Computed values

[r2SCAN] orthorhombic V3BC2 (Cmcm): formation enthalpy = -0.7 eV atom⁻¹
[r²SCAN+rVV10] monoclinic In2S3 (Cc): formation enthalpy = -0.7 eV atom⁻¹ [expt.: In2S3 (I41/amd): formation enthalpy -82.8 kcal/mol (Knudsen mass spectrometry)]
[r²SCAN+rVV10] ZrWO5 (P4/nmm): formation enthalpy = -2.8 eV atom⁻¹
[r2SCAN] tetragonal Nb2CuO6 (I41/amd): formation enthalpy = -2.4 eV atom⁻¹
[r2SCAN] orthorhombic AlY3N4 (Cmcm): formation enthalpy = -1.7 eV atom⁻¹
[r²SCAN+U] FeRu(BO3)2 (R-3): formation enthalpy = -2.0 eV atom⁻¹
[r2SCAN] CoVWN4 (Imm2): formation enthalpy = -0.5 eV atom⁻¹
[r2SCAN] ZrGe2N4 (R-3): formation enthalpy = -0.6 eV atom⁻¹